Computed values

Formula; Case; Method; Remark; Enthalpy at 298 K relative to the separated reactants [kJ/mol]
the reactant complex of the gas-phase insertion AlH(CH3)2 + SiCl2 → Al(SiHCl2)(CH3)2; singlet; PBE0-D3(BJ)//ωB97X-D3(BJ); not checked against measurements; -83.7
ligand-exchange intermediate for InCl3(g) + AlH(CH3)2(g) → InHCl2(g) + Al(CH3)2Cl(g); on the singlet surface, new bonds made with the old ones still present; r²SCAN-D4//ωB97X-D3(BJ); not checked against measurements; -154.9
the reactant complex of the gas-phase oxidative addition MoCp2 + SiH2Cl2 → Mo(SiH2Cl)Cp2Cl; triplet; r²SCAN-D4//ωB97X-D3(BJ); not checked against measurements; -13.8
intermediate of the gas-phase ligand exchange Cu(P(CH3)3)(acac) + AlH3 → CuH(P(CH3)3) + AlH2(acac); "singlet, with both the old and the new bonds; acac: acetylacetonate"; PBE0-D3(BJ)//ωB97X-D3(BJ); not checked against measurements; -166.3
reactant complex of the gas-phase protolysis Ru(EtCp)2 + HCOOH → Ru(EtCp)(HCOO) + EtCpH; "singlet; EtCpH: 1-ethylcyclopentadiene"; ωB97M-V//ωB97X-D3(BJ); not checked against measurements; -32.4
the product complex of the gas-phase ligand exchange MoOF4 + AlCl3 → MoOClF3 + AlCl2F; singlet; PBE0-D3(BJ)//ωB97X-D3(BJ) (ωB97X-V for some structures); not checked against measurements; -125.0
reactant complex of the gas-phase abstraction Ir(MeCp)(chd) + O → Ir(cyclo[C(CH2)CHCHCHCH])(chd) + OH; "triplet; chd: 1,3-cyclohexadiene"; r²SCAN-D4//ωB97X-D3(BJ); not checked against measurements; -201.3
initial complex formed between Zn(CH3)2 and N2H4 in the gas phase before protolytic cleavage to Zn(NH2NH)(CH3) and CH4; calculated as a singlet; ωB97M-V//ωB97X-D3(BJ); not checked against measurements; -36.8
the reactant complex of the gas-phase oxidative addition W(CO)5 + SiH2Cl2 → WH(SiHCl2)(CO)5; singlet; PW6B95-D3(BJ)//ωB97X-D3(BJ); not checked against measurements; -69.7
product complex of the gas-phase reaction Si(CH3)3(NHSi(CH3)3) + Si(OH)(OSiH3)3 → Si(OH)(CH3)3 + Si(CH3)3(NHSi(OSiH3)3); "singlet; second reactant: a molecular model of a lone silanol; surface modeled: silica"; r²SCAN-D4//ωB97X-D3(BJ); not checked against measurements; -45.1
initial complex formed between MoO2I2 and N2H4 in the gas phase before protolytic cleavage to MoO2(NH2NH)I and HI; calculated as a singlet; r²SCAN-D4//ωB97X-D3(BJ); not checked against measurements; -69.4
reactant complex of the gas-phase ligand exchange WH2Cp2 + AlH3 → WH3Cp + AlH2Cp; calculated as a singlet; PW6B95-D3(BJ)//ωB97X-D3(BJ); "not checked against measurements; strong spin-orbit coupling is left out"; -105.3
the reactant complex of the gas-phase ligand exchange Ti(CH3)Cl3 + BH3 → TiH(CH3)Cl2 + BH2Cl; singlet; ωB97M-V//ωB97X-D3(BJ); not checked against measurements; -126.2
the product complex of the gas-phase reaction CH3CH2OH + Si(OCH3)(OSiH3)3 → CH3OH + Si(OSiH3)3(OCH2CH3); "singlet; second reactant: a molecular model of a methoxy group; surface modeled: silica"; r²SCAN-D4//ωB97X-D3(BJ); not checked against measurements; -32.0
post-reactive complex in the gas-phase reaction of PtCl2(CO)2 with HCOOH to give Pt(HCOO)Cl(CO)2 and HCl; calculated as a singlet; ωB97M-V//ωB97X-D3(BJ); not checked against measurements; 12.2
product complex of the gas-phase protolysis Rh(C2H4)2Cp + N2H4 → Rh(NH2NH)(C2H4)2 + CpH; calculated as a singlet; ωB97M-V//ωB97X-D3(BJ); not checked against measurements; 76.6
reactant complex of the gas-phase reaction Hf(N(CH3)2)4 + cyclo[NHSiH2NHSiH2] → Hf(NHSiH2NHSiH2N(CH3)2)(N(CH3)2)3; "singlet; second reactant: a molecular model of a silazane ring of two Si; surface modeled: silicon nitride"; PW6B95-D3(BJ)//ωB97X-D3(BJ); "not checked against measurements; a structure keeps a stray imaginary mode"; -71.7
reactant complex of the gas-phase reaction Si(CH3)3(N(CH3)2) + Si(OOH)(OSiH3)3 → Si(CH3)3(OOSi(OSiH3)3) + HN(CH3)2; "singlet; second reactant: a molecular model of a hydroperoxide; surface modeled: silica"; PBE0-D3(BJ)//ωB97X-D3(BJ); not checked against measurements; -57.4
entrance-channel complex of the gas-phase MoCl4 + NH3 → MoH(NH2)Cl4 oxidative addition; on the triplet surface; PBE0-D3(BJ)//ωB97X-D3(BJ); not checked against measurements; -105.9
TiF4···SiF2 reactant complex on the gas-phase insertion pathway to Ti(SiF3)F3; calculated as a singlet; ωB97M-V//ωB97X-D3(BJ); not checked against measurements; -26.8
the reactant complex of the gas-phase reaction Si(CH3)3(N(CH3)2) + Si(NH2)(OSiH3)3 → Si(CH3)3(NHSi(OSiH3)3) + HN(CH3)2; "singlet; second reactant: a molecular model of an amino group on oxide; surface modeled: silicon oxynitride"; ωB97M-V//ωB97X-D3(BJ); not checked against measurements; -32.0
ligand-exchange intermediate for NbCl5(g) + Al(C2H5)3(g) → Nb(C2H5)Cl4(g) + Al(C2H5)2Cl(g); on the singlet surface, new bonds made with the old ones still present; PW6B95-D3(BJ)//ωB97X-D3(BJ); not checked against measurements; -95.7
an intermediate of the gas-phase ligand exchange Rh(CH2CHCH2)3 + AlI3 → Rh(CH2CHCH2)2I + Al(CH2CHCH2)I2; singlet, with both the old and the new bonds; r²SCAN-D4//ωB97X-D3(BJ); not checked against measurements; -82.1
product complex for the gas-phase ligand-exchange reaction BBr3 + AlH(CH3)2 → BHBr2 + Al(CH3)2Br; calculated as a singlet; ωB97M-V//ωB97X-D3(BJ); not checked against measurements; -161.1
product adduct of the vapor-phase abstraction step RuF5 + H → RuF4 + HF; quintet; ωB97M-V//ωB97X-D3(BJ); not checked against measurements; -368.9
reactant complex of the gas-phase oxidative addition Rh(acac)(CO) + NH3 → RhH(acac)(NH2)(CO); "singlet; acac: acetylacetonate"; PW6B95-D3(BJ)//ωB97X-D3(BJ); not checked against measurements; -152.9
the product complex of the gas-phase protolysis RhCl3 + HI → RhCl2I + HCl; singlet; r²SCAN-D4//ωB97X-D3(BJ); "not checked against measurements; a ground state's spin is unsure"; -98.4
reactant complex of the gas-phase reaction HfCpCl3 + cyclo[NHSiH2NHSiH2] → Hf(NHSiH2NHSiH2(cyclo[CHCHCHCHCH]))Cl3; "singlet; second reactant: a molecular model of a silazane ring of two Si; surface modeled: silicon nitride"; PBE0-D3(BJ)//ωB97X-D3(BJ); "not checked against measurements; a structure keeps a stray imaginary mode"; -58.1
the product complex of the gas-phase ligand exchange AlCl3 + Al(CH3)3 → Al(CH3)Cl2 + Al(CH3)2Cl; singlet; ωB97M-V//ωB97X-D3(BJ); not checked against measurements; -165.4
ligand-exchange intermediate for IrF6(g) + Zn(C2H5)2(g) → Ir(C2H5)F5(g) + Zn(C2H5)F(g); quartet, whose only reacting bonds are the old Ir-F and the new Zn-F; PBE0-D3(BJ)//ωB97X-D3(BJ); "not checked against measurements; strong spin-orbit coupling is left out"; -166.4
intermediate of the gas-phase ligand exchange Ru(EtCp)(dmpd) + Al(CH3)3 → Ru(EtCp)(CH3) + Al(dmpd)(CH3)2; "singlet, with both the old and the new bonds; dmpd: 2,4-dimethylpentadienyl"; ωB97M-V//ωB97X-D3(BJ); not checked against measurements; -7.3
reactant complex (RC) for NbF5 + CH3CH(CH3)OH → Nb(CH3CH(CH3)O)F4 + HF (protolysis, gas phase); calculated as a singlet; PBE0-D3(BJ)//ωB97X-D3(BJ); not checked against measurements; -93.5